TlFeP3O9 [P1] by r2SCAN+U => Fe spin moment magnitude (with SOC) 3.51 μ_B
NiRhPt [Cm] by r²SCAN => Ni spin moment magnitude (with SOC) 0.99 μ_B, Rh spin moment magnitude (with SOC) 0.69 μ_B, Pt spin moment magnitude (with SOC) 0.32 μ_B, total spin moment (SOC included) 1.90 μB per formula unit
MnPt3Al2 [Imma] by r²SCAN => Mn spin moment magnitude (with SOC) 4.04 μ_B
Cr2RuIr9 [P4/mmm] by r²SCAN => Cr spin moment magnitude (with SOC) 2.48 μ_B
Co5Pt [Cm] by r²SCAN => Co spin moment magnitude (with SOC) 1.99 μ_B, Pt spin moment magnitude (with SOC) 0.41 μ_B, total spin moment (SOC included) 9.63 μB per formula unit
K2BaNpTe4 [P2/m] by r2SCAN+rVV10 => Np spin moment magnitude (with SOC) 3.13 μ_B
FrNpBr6 [R-3m] by r2SCAN+U => Np spin moment magnitude (with SOC) 2.29 μ_B
VIr5Al4 [P4/mmm] by r²SCAN => V spin moment magnitude (with SOC) 0.99 μ_B
LiSr3Os2O9 [P-3m1] by r²SCAN => Os spin moment magnitude (with SOC) 0.83 μ_B
KTl2OsCl8 [P2/m] by r2SCAN+rVV10 => Os spin moment magnitude (with SOC) 1.26 μ_B
Ba3CuTa2O9 [C2/m] by r²SCAN => Cu spin moment magnitude (with SOC) 0.71 μ_B
LiPuBi [P63/mmc] by r²SCAN => Pu spin moment magnitude (with SOC) 5.34 μ_B, total spin moment (SOC included) 5.87 μB per formula unit
Sr7EuIr2O12 [R32] by r²SCAN => Eu spin moment magnitude (with SOC) 6.14 μ_B, Ir spin moment magnitude (with SOC) 0.15 μ_B, total spin moment (SOC included) 6.97 μB per formula unit
PuRuGaH2 [Cmcm] by r²SCAN => Pu spin moment magnitude (with SOC) 4.08 μ_B
TlMnSbS3 [P21/m] by r2SCAN+rVV10 => Mn spin moment magnitude (with SOC) 4.00 μ_B
K2U2SnTe6 [C2/m] by r2SCAN+rVV10 => U spin moment magnitude (with SOC) 2.10 μ_B
PdPt8 [I4/mmm] by r²SCAN => Pd spin moment magnitude (with SOC) 0.00 μ_B, Pt spin moment magnitude (with SOC) 0.00 μ_B, total spin moment (SOC included) 0.00 μB per formula unit
PuMg2As2 [P-3m1] by r²SCAN => Pu spin moment magnitude (with SOC) 5.07 μ_B, total spin moment (SOC included) 5.81 μB per formula unit
KTlNpCl6 [P-31c] by r2SCAN+U => Np spin moment magnitude (with SOC) 2.73 μ_B, total spin moment (SOC included) 2.87 μB per formula unit
BiCuTeO6 [P2/c] by r²SCAN => Cu spin moment magnitude (with SOC) 0.61 μ_B
Fe3Pd12Pt [P4/mmm] by r²SCAN => Fe spin moment magnitude (with SOC) 3.56 μ_B, Pt spin moment magnitude (with SOC) 0.17 μ_B, total spin moment (SOC included) 14.22 μB per formula unit
PaCo2SiC [Cmcm] by r²SCAN => Co spin moment magnitude (with SOC) 0.70 μ_B
KLaPuBr6 [P-31c] by r2SCAN+U => Pu spin moment magnitude (with SOC) 5.35 μ_B, total spin moment (SOC included) 5.86 μB per formula unit
Hf2ZrTaFe8 [P3m1] by r²SCAN => Hf spin moment magnitude (with SOC) 0.55 μ_B, Zr spin moment magnitude (with SOC) 0.56 μ_B, Ta spin moment magnitude (with SOC) 0.70 μ_B, Fe spin moment magnitude (with SOC) 2.52 μ_B, total spin moment (SOC included) 15.21 μB per formula unit